DFT results

## breakup of surface-bound SiBr2 into an adsorbed SiBr fragment and one bromine adatom on the scandium/silicon-terminated (010) face of ScSi (c the shortest axis, b the longest)
rev-vdW-DF2 results
remark: this method missed its lab check; no saddle was found on the path
top of the proposed energy profile, referenced to the adsorbed reactant: 0.00 eV
peak energy of the proposed reaction pathway with respect to the gaseous reactant: -3.41 eV

## CHC(O)O(ads) → CHCO(ads) + O(ads) on the Ir(100) surface
optB88-vdW//rev-vdW-DF2 results
remark: the same calculation in rev-vdW-DF2 missed its lab check; no saddle was found on the path
top of the proposed energy profile, referenced to the adsorbed reactant: 0.53 eV

## reaction AlH3(N(CH3)3)* → AlH3* + N(CH3)3* on Al/Co-terminated CoAl(110) precovered with 6.6 Cl per nm², 0.91 nm² cell
RPBE//rev-vdW-DF2 results
remark: the layer rearranges into a higher form than its reference, and a lower one may exist; no saddle was found on the path
top of the proposed energy profile, referenced to the adsorbed reactant: 0.64 eV

## elementary step Si3H8* → SiH3SiH2SiH2* + H* on the Si termination of NbSi2(10-12) at 6.5 nm⁻² Br precoverage, 1.53 nm² cell
optB88-vdW//rev-vdW-DF2 results
remark: the same calculation in rev-vdW-DF2 missed its lab check on clean surfaces' barriers; the surface itself rearranges; an adsorbed state may be short-lived; the layer rearranges into a higher form than its reference, and a lower one may exist; the barrier may be far too high, as the top wasn't joined to the reactant; getting through the layer probably has a higher barrier; no saddle, as the path falls straight to the products
top of the proposed energy profile, referenced to the adsorbed reactant: 0.71 eV
energy at the proposed path's maximum minus that of the non-interacting adsorbed products: 0.71 eV